First-principles data

Formula  Symmetry  System  Method  Result  experiment
tetragonal CePtSi  I4₁md, No. 109  -  r²SCAN+rVV10  reflectivity at 589 nm 55.38 %; refractive index at 589 nm 2.455; 589 nm extinction coefficient 3.173; refractive index at 193 nm 1.545; 193 nm extinction coefficient 1.969  -
ZrPt6Cu  P4/mmm  at 4 GPa  vdW-DF-C09  near-Fermi-level density of states (DOS, window half-width ≈ 0.2 eV) 0.855 states/eV per atom  -
monoclinic Bi₃SbO₂S₄  Cm, No. 8  at 1.5 GPa  r²SCAN  longest O bond length in the first coordination shell 2.224 Å; relative volume variation -5.612 %  -
tetragonal HgPbTe₂  P4̄m2, No. 115  -  r²SCAN  mean atomic volume 41.6 Å3/atom  -
D03 Mn₃Ga  Fm3̄m, No. 225  at 4 GPa  r²SCAN  near-Fermi-level density of states (DOS, window half-width ≈ 0.2 eV) 0.576 states/eV per atom; Fermi velocity averaged over the Fermi surface 3.278 10⁵ m/s; DOS spin polarization near E_F 31.69 %; largest local magnetic moment (spin contribution) 3.294 Bohr magnetons; enthalpy relative to the P63/mmc phase 56.74 meV/atom  Mn3Ga (D0_22, I4/mmm) at ambient pressure: ordered moment 3.29 μB (for Mn, 2b site, total magnitude, tilted 21 deg from c-axis, neutron diffraction)
tetragonal Ga₅Al₂Sb₇  I4̄m2, No. 119  uniaxial [001] strain of -2.4%  HSE  a-axis lattice constant 4.383 Å; c 41.92 Å; D_calc 5.177 g/cm^3; ⟨d_NN⟩ 2.653 Å; minimum distance from Sb to its nearest neighbors 2.651 Å; longest Sb bond length in the first coordination shell 2.660 Å  -
rhombohedral Pd₂NiSb₄  R3̄m, No. 166  -  HSE  near-Fermi-level density of states (DOS, window half-width ≈ 0.2 eV) 0.430 states/eV per atom  -
tetragonal Mg₃BeN₂O  P4/mmm, No. 123  -  r²SCAN  effective mass of electrons 0.28 m₀  -